Calculated properties

- amorphous SiOCN with 11% H (modelled as Si40O40N18C10H14), reaction Si-O + HCl → Si-Cl + H-O of one molecule with one Si-O bond, at one 1.62 Å bond picked as typical, with the attacked Si bonded to 3 O and 1 N, and the leaving O to 2 Si at an angle of 120° to the bond: rev-vdW-DF2 on r2SCAN+rVV10 geometries (remark: barely checked against measurements; the glass is a bond-switching model; probably about 0.2 eV too low, to judge by coupled cluster on molecules; the attacked bond doesn't fully break; a higher saddle may lie on the way) energy of the transition state with respect to the separated reactants (free molecule and glass) 1.80 eV, barrier to reaction from the molecule's energetically most favourable state beside the bond 1.94 eV
- amorphous InGaZnO4, reaction Ga-O + NH3 → Ga-NH2 + H-O of one molecule with one Ga-O bond, at one 1.84 Å bond picked as typical, with the attacked Ga bonded to 4 O, and the leaving O to 2 Ga and 1 Zn at angles of 115° and 122° to the bond: r2SCAN+rVV10 (remark: barely checked against measurements; a learned potential made the glass; other bonds change too; probably about 0.2 eV too low, to judge by coupled cluster on molecules; the search is unsure in glasses with a metal; the attacked bond doesn't fully break; includes a lasting rearrangement of the glass) energy of the transition state with respect to the separated reactants (free molecule and glass) 1.94 eV